Simulation summary

At the HSE06 level, Co₂PtNi₂ (001) [C2/m, #12] (12.1 Å slab) (remark: doubtful: the run may have ended in a false, metastable or unconverged electronic or spin state) shows a magnetic moment of 1.25 Bohr magnetons per atom.
According to PBEsol, the (10-10) surface of Fe2Co [P-3m1] (6.9 Å film) has a N(E) within ~0.2 eV of EF of 0.731 states/eV per atom, a spin polarization near EF of -58.29 % and a largest on-site spin moment of 2.866 Bohr magnetons.
According to PBEsol, Zn substituting for Ni (next to 4 Al and 8 Ni) in Ni5Al3 [Cmmm] (1 in 20) has a N(E) within ~0.4 eV of EF of 0.480 states/eV per atom.
According to PBEsol, Ga₂Al₂B₂AsP₅ [C2, #5] (remark: doubtful: it relaxed to a cell whose proportions differ from the given one's by over 8%) has an orientationally averaged effective hole mass (harmonic average) of 0.263 m_0 and an excess enthalpy over a mechanical mixture of Imm2 GaAlBP₃ and Imm2 GaAlBAs₃ of 10.23 meV atom⁻¹.
At the optB88-vdW level, IrAgGe₂ (100) [Pmn2₁, #31] (3.7 Å slab) (remark: doubtful: it includes the strain energy of another functional's geometry) shows a specific surface energy of 1.02 J/m2.
According to SevenNet-0 (machine-learned potential), Au₂In₃ [P3̄m1, #164] has a C44 of 3.48 GPa and a νH of 0.449.
At the HSE06 level, a (100) thin film of BaRuIrAs₂ (~8 Å thick) shows a workfunction of 3.98 eV.
At the vdW-DF-C09 level, WPtNi (110) [I4mm, #107] (9.6 Å slab) shows a N(E) within ~0.2 eV of EF of 0.947 states/eV per atom.